Calculated properties

r2SCAN+SOC gives Tl3La2AcS6 [C2/m] a VB spin splitting of 0.00 meV, a valence-band linear Rashba/Dresselhaus spin-splitting coefficient of 0.00 eV Å, a spin-orbit-induced spin splitting in the conduction band of 0.00 meV and a linear spin-splitting coefficient of the conduction band of 0.00 eV Å.
r2SCAN+SOC predicts that Ba5Bi2O10 [Cc] has a VB spin splitting of 2 meV and a spin-orbit-induced spin splitting in the conduction band of 0.00 meV.
r2SCAN+SOC gives Na4SrF6 [R-3c] a VB spin splitting of 0.00 meV, a valence-band linear Rashba/Dresselhaus spin-splitting coefficient of 0.00 eV Å, a spin-orbit-induced spin splitting in the conduction band of 0.00 meV and a linear spin-splitting coefficient of the conduction band of 0.00 eV Å.
r2SCAN+SOC predicts that Na3YBi2Se6 [C2/m] has a VB spin splitting of 0.00 meV, a valence-band linear Rashba/Dresselhaus spin-splitting coefficient of 0.00 eV Å, a spin-orbit-induced spin splitting in the conduction band of 0.00 meV and a linear spin-splitting coefficient of the conduction band of 0.00 eV Å.